## tetragonal CaCu₂P₂ in I4/mmm, neutral Ca-site vacancy (V(Ca)), periodic cell with 25 atoms
HSE12s results
average DOS within approximately ±0.4 eV of the Fermi level: 0.134 states/eV per atom

## Be12Au in I4/mmm, neutral Be vacancy (site 2 of 3), 52-atom cell
DFT-PBEsol results
average DOS within approximately ±0.4 eV of the Fermi level: 0.213 states/eV per atom

## tetragonal La₂Pd₃Ga₄Sn in P-4m2
DFT-r2SCAN results
average DOS within approximately ±0.4 eV of the Fermi level: 0.511 states/eV per atom

## trigonal ZrB₂ in P-3m1, Sc atom occupying a Zr lattice site (Sc(Zr)), substitution level 1/18
r²SCAN+D3(BJ)-ATM results
average DOS within approximately ±0.4 eV of the Fermi level: 0.075 states/eV per atom